| compound | case | theory | remark | quadrupole coupling C_Q of ⁶⁷Zn [MHz] |
|---|---|---|---|---|
| amorphous InGaZnO$_{4}$ cooled from the melt at 270 K/ps | Zn atom (bonded to 4 O at 1.96 to 2.10 Å), quenched structure 8, no defects | r2SCAN with semicore states | such values missed their lab check; a learned potential made the glass | -23.9 |